formula; system; functional; remark; result
N2O on clean Al(111); coverage 0.91 per nm², intact; r2SCAN+rVV10; at best metastable, as a reacted form is lower in r2SCAN+rVV10; "shortest adsorbate–surface N–Al distance 1.95 Å; shortest adsorbate–surface O–Al distance 1.91 Å; largest-magnitude change in N-N bond length on adsorption (signed) 0.215 Å; largest-magnitude change in N-O bond length on adsorption (signed) 0.126 Å"
CH3NH adsorbed on Al/Cu-terminated θ-CuAl2(101); -; rev-vdW-DF2; -; "shortest N-Al distance (adsorbate N, surface Al) 1.89 Å; shortest N-Cu distance (adsorbate N, surface Cu) 2.08 Å; internal C-H bond length of the adsorbate 1.10 Å; internal C-N bond length of the adsorbate 1.48 Å; internal N-H bond length of the adsorbate 1.02 Å"